First-principles data

1. tantalum metal (Ta) [Im-3m, No. 229], pulled along [111] under a steady isostatic pressure of 8 GPa, otherwise free to deform, stress and strain zeroed after pressurization: RPBE (remark: past the first instability in r2SCAN) true tensile stress (at 37.5% tensile strain) 31.5 GPa, true tensile stress (at 40% tensile strain) 30.1 GPa
2. molybdenum (Mo) [Im-3m, No. 229], under [221] uniaxial tensile stress: RPBE (remark: past the first instability in r2SCAN) true tensile stress (at 22.5% tensile strain) 30.5 GPa, true tensile stress (at 25% tensile strain) 30.6 GPa, true tensile stress (at 27.5% tensile strain) 29.6 GPa
3. indium(III) phosphide (InP) [F-43m, No. 216], pulled along [111] under a steady isostatic pressure of 4 GPa, otherwise free to deform, stress and strain zeroed after pressurization: GGA-PBEsol (remark: past the first instability in r2SCAN) true tensile stress (at 17.5% tensile strain) 16.9 GPa, true tensile stress (at 20% tensile strain) 17.5 GPa, true tensile stress (at 21.5% tensile strain) 17.6 GPa, true tensile stress (at 22.5% tensile strain) 17.5 GPa, true tensile stress (at 23.8% tensile strain) 17.4 GPa, true tensile stress (at 25% tensile strain) 16.8 GPa
4. cadmium(II) telluride (CdTe) [F-43m, No. 216], under [110] uniaxial tensile stress: GGA-PBEsol true tensile stress (at 15% tensile strain) 4.45 GPa, true tensile stress (at 17.5% tensile strain) 4.79 GPa, true tensile stress (at 20% tensile strain) 4.93 GPa, true tensile stress (at 21.4% tensile strain) 4.92 GPa, true tensile stress (at 22.5% tensile strain) 4.90 GPa, true tensile stress (at 23.8% tensile strain) 4.83 GPa
5. silicon dioxide (SiO2) [P3_121, No. 152], alpha-quartz form, [10-11] tensile test, cell otherwise relaxed: GGA-PBEsol (remark: the indices depend on the axes' setting, which may be turned 180° about c from the usual one) true tensile stress (at 1% tensile strain) 0.63 GPa, true tensile stress (at 2.5% tensile strain) 1.52 GPa, true tensile stress (at 5% tensile strain) 3.14 GPa, true tensile stress (at 7.5% tensile strain) 5.72 GPa, true tensile stress (at 8.8% tensile strain) 7.82 GPa, true tensile stress (at 10% tensile strain) 10.1 GPa
6. aluminium nitride (AlN) [P6_3mc, No. 186], ordered alloy with B substituting for 1 of 4 Al atoms, WZ structure, P3m1 Al3BN4 cell, charge state q = 0, B substituted on whole (0001) planes, tension ∥ [0001], other σij = 0: GGA-PBEsol true tensile stress (at 1% tensile strain) 4.41 GPa, true tensile stress (at 2.5% tensile strain) 11.1 GPa, true tensile stress (at 5% tensile strain) 21.9 GPa, true tensile stress (at 7.5% tensile strain) 31.9 GPa, true tensile stress (at 10% tensile strain) 40.3 GPa, true tensile stress (at 12.5% tensile strain) 46.6 GPa
7. germanium (Ge) [Fd-3m, No. 227], pulled along [111] under a steady isostatic pressure of 4 GPa, otherwise free to deform, stress and strain zeroed after pressurization: r²SCAN true tensile stress (at 15% tensile strain) 17.5 GPa, true tensile stress (at 17.5% tensile strain) 18.2 GPa, true tensile stress (at 20% tensile strain) 18.4 GPa, true tensile stress (at 22.5% tensile strain) 18.2 GPa, true tensile stress (at 25% tensile strain) 17.7 GPa
8. elemental silicon (Si) [Fd-3m, No. 227], one-dimensional strain normal to (100), laterally clamped: GGA-PBEsol true tensile stress (at 1.2% tensile strain) 1.85 GPa, true tensile stress (at 3% tensile strain) 4.56 GPa, true tensile stress (at 6% tensile strain) 8.83 GPa, true tensile stress (at 9% tensile strain) 12.8 GPa, true tensile stress (at 12% tensile strain) 16.4 GPa, true tensile stress (at 15% tensile strain) 19.6 GPa
9. gallium(III) arsenide (GaAs) [F-43m, No. 216], ordered alloy with Be substituting for 1 of 8 Ga atoms, F-43m Ga7BeAs8 cell, zero net charge, [111] tensile loading, transverse and shear stresses relaxed: RPBE true tensile stress (at 15% tensile strain) 9.03 GPa
10. metallic rhodium (Rh) [Fm-3m, No. 225], pulled along [111] under a steady isostatic pressure of 8 GPa, otherwise free to deform, stress and strain zeroed after pressurization: r²SCAN (remark: run without spin, though a magnetic state lies lower at the highest stress) true tensile stress (at 1% tensile strain) 5.22 GPa, true tensile stress (at 2.5% tensile strain) 12.4 GPa, true tensile stress (at 5% tensile strain) 22.5 GPa, true tensile stress (at 7.5% tensile strain) 30.5 GPa
11. Al [Fm-3m], in uniaxial strain normal to (111), lateral lattice held: r²SCAN true tensile stress (at 1.2% tensile strain) 1.77 GPa, true tensile stress (at 3% tensile strain) 4.07 GPa, true tensile stress (at 6% tensile strain) 7.09 GPa, true tensile stress (at 9% tensile strain) 9.32 GPa, true tensile stress (at 12% tensile strain) 10.9 GPa, true tensile stress (at 15% tensile strain) 11.9 GPa
12. GaN [P63mc], wurtzite structure, in tension along [2-1-10], other stresses relaxed: RPBE true tensile stress (at 30% tensile strain) 32.3 GPa
13. nickel monoaluminide (NiAl) [Pm-3m, No. 221], pulled along [111] under a steady isostatic pressure of 8 GPa, otherwise free to deform, stress and strain zeroed after pressurization: GGA-PBEsol (remark: past the first instability in r2SCAN) true tensile stress (at 30% tensile strain) 27.9 GPa, true tensile stress (at 32.5% tensile strain) 27.4 GPa
14. niobium mononitride (NbN) [Fm-3m, No. 225], under [111] uniaxial tensile stress: RPBE (remark: in r2SCAN the structure is unstable, or nearly so, even before it's strained) true tensile stress (at 30% tensile strain) 64.8 GPa, true tensile stress (at 32.5% tensile strain) 70.2 GPa, true tensile stress (at 35% tensile strain) 75.2 GPa, true tensile stress (at 37.5% tensile strain) 79.6 GPa, true tensile stress (at 40% tensile strain) 83.3 GPa, true tensile stress (at 42.5% tensile strain) 86.2 GPa
15. Cu [Fm-3m], in uniaxial strain normal to (100), lateral lattice held: GGA-PBEsol (remark: past the first instability in r2SCAN) true tensile stress (at 36% tensile strain) 28.1 GPa, true tensile stress (at 39% tensile strain) 27.8 GPa, true tensile stress (at 42% tensile strain) 27.2 GPa
16. carbon (C) [Fd-3m, No. 227], tensile axis [111], superimposed isotropic tension held at 2 GPa, remaining stresses relaxed, with the hydrostatically expanded crystal as the stress and strain reference: r²SCAN true tensile stress (at 13.8% tensile strain) 84.2 GPa, true tensile stress (at 15% tensile strain) 68.2 GPa
17. cobalt metal (Co) [P6_3/mmc, No. 194], pulled along [2-1-10] under a steady isostatic pressure of 8 GPa, otherwise free to deform, stress and strain zeroed after pressurization: GGA-PBEsol true tensile stress (at 1% tensile strain) 3.28 GPa, true tensile stress (at 2.5% tensile strain) 7.45 GPa, true tensile stress (at 5% tensile strain) 12.5 GPa, true tensile stress (at 6.2% tensile strain) 14.0 GPa, true tensile stress (at 7.5% tensile strain) 15.0 GPa, true tensile stress (at 8.4% tensile strain) 15.1 GPa
18. carborundum (SiC) [F-43m, No. 216], under [100] uniaxial tensile stress: RPBE true tensile stress (at 1% tensile strain) 3.22 GPa, true tensile stress (at 2.5% tensile strain) 8.19 GPa, true tensile stress (at 5% tensile strain) 16.8 GPa, true tensile stress (at 7.5% tensile strain) 25.6 GPa, true tensile stress (at 10% tensile strain) 34.4 GPa, true tensile stress (at 12.5% tensile strain) 43.0 GPa
19. cobalt disilicide (CoSi2) [Fm-3m, No. 225], fluorite-type structure, in uniaxial strain normal to (100), lateral lattice held: GGA-PBEsol true tensile stress (at 18% tensile strain) 26.9 GPa, true tensile stress (at 21% tensile strain) 29.3 GPa, true tensile stress (at 24% tensile strain) 31.1 GPa
20. TiN [Fm-3m], in uniaxial strain normal to (111), lateral lattice held: RPBE (remark: past the first instability in r2SCAN) true tensile stress (at 33% tensile strain) 84.2 GPa, true tensile stress (at 36% tensile strain) 86.7 GPa, true tensile stress (at 39% tensile strain) 88.5 GPa, true tensile stress (at 42% tensile strain) 89.5 GPa, true tensile stress (at 45% tensile strain) 89.8 GPa, true tensile stress (at 48% tensile strain) 89.0 GPa
21. barium titanium oxide (BaTiO3) [P4mm, No. 99], tetragonal perovskite structure, in tension along [001], other stresses relaxed: r²SCAN (remark: in r2SCAN the structure is unstable, or nearly so, even before it's strained; the structure may change to another form before the highest stress) true tensile stress (at 42.5% tensile strain) 13.6 GPa, true tensile stress (at 45% tensile strain) 15.3 GPa, true tensile stress (at 47.5% tensile strain) 16.9 GPa, true tensile stress (at 50% tensile strain) 18.4 GPa, true tensile stress (at 52.5% tensile strain) 19.0 GPa, true tensile stress (at 53.6% tensile strain) 19.2 GPa
22. ruthenium monoaluminide (RuAl) [Pm-3m, No. 221], pulled along [111] under a steady isostatic pressure of 4 GPa, otherwise free to deform, stress and strain zeroed after pressurization: GGA-PBEsol true tensile stress (at 1% tensile strain) 3.41 GPa, true tensile stress (at 2.5% tensile strain) 7.92 GPa, true tensile stress (at 5% tensile strain) 14.1 GPa, true tensile stress (at 7.5% tensile strain) 18.8 GPa, true tensile stress (at 10% tensile strain) 22.2 GPa, true tensile stress (at 12.5% tensile strain) 24.6 GPa
23. platinum dialuminide (PtAl2) [Fm-3m, No. 225], fluorite structure, uniaxial tension along [110], all other stress components relaxed: r²SCAN true tensile stress (at 15% tensile strain) 21.8 GPa, true tensile stress (at 17.5% tensile strain) 23.9 GPa
24. tantalum mononitride (TaN) [P-6m2, No. 187], WC-type, [2-1-10] tension under a constant hydrostatic pressure of 4 GPa, other stress components relaxed, stress and strain relative to the hydrostatic state: RPBE true tensile stress (at 15% tensile strain) 53.3 GPa, true tensile stress (at 17.5% tensile strain) 57.2 GPa, true tensile stress (at 20% tensile strain) 59.9 GPa, true tensile stress (at 22.5% tensile strain) 61.3 GPa, true tensile stress (at 25% tensile strain) 61.3 GPa, true tensile stress (at 27.5% tensile strain) 60.6 GPa